Cd2ZnTe3 [I-4m2] | rev-vdW-DF2 | average volume per atom 34.0 A^3/atom
silver diphosphide (AgP$_{2}$) [P2$_{1}$/c, monoclinic] | PW91 (remark: without LO-TO splitting) | highest Γ-point phonon frequency 458 cm-1
SnGe$_{3}$Te$_{4}$ [Cm, monoclinic], biaxial ε$_{∥}$ = +2.4%, (001) plane | DFT (PBEsol) | maximum first-shell Ge–neighbour separation r$_{max}$ 3.253 Å | out-of-plane strain normal to (001) -1.932 %
MnFe [P4/mmm] | r2SCAN meta-GGA (remark: doubtful) | density of states N(E) averaged over approximately E$_{F}$ ± 0.2 eV 1.398 states/eV per atom | average electron speed at the Fermi level 3.336 10⁵ m/s
K$_{2}$AgVSe$_{4}$ [Fddd, orthorhombic], biaxial ε$_{∥}$ = -3%, (001) plane | DFT (PBEsol) | maximum first-shell V–neighbour separation r$_{max}$ 2.302 Å | out-of-plane strain normal to (001) 2.226 %
Sc2O2Te [I4/mmm], -1% uniaxial strain along [001] | PW91 (remark: doubtful: the gap is so narrow that the bands may be crossed or inverted) | computed direct band gap 1.738 eV
TiVGeSi$_{3}$ [C2, monoclinic] | DFT (PBEsol) | density of states N(E) averaged over approximately E$_{F}$ ± 0.2 eV 0.351 states/eV per atom
GeSn$_{5}$N$_{8}$ [R$\bar{3}$m, rhombohedral] | PET-MAD-S 1.6 (machine-learned potential) | bulk modulus K 188 GPa
V$_{2}$GaO$_{4}$ [Fd$\bar{3}$m, cubic], (110) biaxial strain, ε$_{∥}$ = +2%, ε$_{⊥}$ = 0 | PET-MAD-S 1.6 (machine-learned potential) | energy relative to the unstrained structure 11.78 meV/atom | average in-plane normal stress (+ tensile, − compressive) 9.065 GPa
Ta$_{2}$Nb$_{3}$N$_{5}$ [P$\bar{6}$m2, hexagonal], biaxial ε$_{∥}$ = -1.5%, (0001) plane | r2SCAN meta-GGA | average volume per atom 10.6 A^3/atom
AuBSi [P6$_{3}$/mmc, hexagonal] | DFT (PBEsol) | a-axis length 3.447 Å | density 9.521 g/cm^3 | average nearest-neighbor distance 2.267 Å
Sn$_{2}$SSe, sheet, with the lattice vectors of Ge$_{2}$SSe | HSE06 hybrid DFT | computed band gap 1.58 eV
Si$_{9}$C [Cm, monoclinic] | PET-OMAD-S (machine-learned potential) | average volume per atom 17.6 A^3/atom
TaW$_{6}$ [Fmmm, orthorhombic], (010) biaxial strain, ε$_{∥}$ = +2%, ε$_{⊥}$ = 0 | DFT (PBE) | average nearest-neighbor distance 2.791 Å | min. Ta–1NN distance 2.791 Å | maximum first-shell Ta–neighbour separation r$_{max}$ 2.881 Å
Pt$_{2}$Ni$_{6}$GeSi$_{7}$ [Pm, monoclinic] | r2SCAN meta-GGA | average volume per atom 12.9 A^3/atom
Na$_{2}$CuCl$_{3}$ [P$\bar{3}$m1, trigonal] | WC | average volume per atom 19.8 A^3/atom
Zr$_{2}$CN [Pnma, orthorhombic] | DFT (PBEsol) | average volume per atom 12.3 A^3/atom
dicalcium nitride hydride (Ca$_{2}$NH) [P$\bar{3}$m1, trigonal] | SevenNet-0+D3(BJ) (machine-learned potential) | c$_{44}$ 19.71 GPa
Li$_{2}$YInO$_{4}$ [I$\bar{4}$m2, tetragonal] | HSEsol | computed band gap 4.00 eV
YSc$_{2}$As$_{3}$ [P4/mmm, tetragonal] | PET-MAD-S 1.6 (machine-learned potential) | softest optical mode frequency at q = 0 (negative if unstable) 55.97 cm-1
HfZrTi$_{2}$O$_{8}$ [Cmm2, orthorhombic] | DFT (PBEsol) | directionally averaged hole effective mass (harmonic mean) 2.476 m0
zinc silicon nitride (ZnSiN$_{2}$) [P3m1, trigonal], biaxial ε$_{∥}$ = -1.2%, (0001) plane | GW (G0W0@PBE) | computed band gap 1.89 eV
WMoS$_{4}$ [P$\bar{6}$m2, hexagonal] | GFN1-xTB (tight binding) (remark: doubtful: it relaxed to a cell whose proportions differ from the given one's by over 8%) | average volume per atom 17.3 A^3/atom
AuCu$_{2}$AsS$_{4}$ [P$\bar{4}$2m, tetragonal] | PET-OMat-S (machine-learned potential) | bulk modulus K 70 GPa
InAlSb$_{2}$ [P3m1, trigonal], (0001) biaxial strain, ε$_{∥}$ = +2.4%, ε$_{⊥}$ = 0 | DFT (PBE) (remark: without LO-TO splitting) | highest Γ-point phonon frequency 284 cm-1
WTiAl10 [P312], -3% uniaxial strain along [0001] | DFT (PBEsol) | ⟨ε$_{⊥}$⟩ 0.856 %
Hf$_{3}$Co$_{3}$Ge$_{2}$Si [P$\bar{6}$, hexagonal] | DFT (PBEsol) | density of states N(E) averaged over approximately E$_{F}$ ± 0.2 eV 0.657 states/eV per atom | DOS spin polarization near E$_{F}$ 0.97 % | highest spin magnetic moment among all atomic sites 0.108 μ_B
WNi$_{2}$Al [Fm$\bar{3}$m, cubic], at p = 4 GPa | DFT (PBEsol) | average volume per atom 12.3 A^3/atom
MgCo$_{6}$P$_{4}$ [P$\bar{6}$m2, hexagonal] | DFT-LDA | density of states N(E) averaged over approximately E$_{F}$ ± 0.4 eV 0.578 states/eV per atom
PtCoO$_{2}$ delafossite, +1% [0001] uniaxial strain | PET-OMat-S (machine-learned potential) | average volume per atom 10.5 A^3/atom
InGaAs$_{2}$ [P3m1, trigonal] | DFT (PBE) (remark: without LO-TO splitting) | highest Γ-point phonon frequency 232 cm-1
SnTiSe$_{2}$Te$_{2}$ [P3m1, trigonal] | rev-vdW-DF2 | density of states N(E) averaged over approximately E$_{F}$ ± 0.2 eV 0.553 states/eV per atom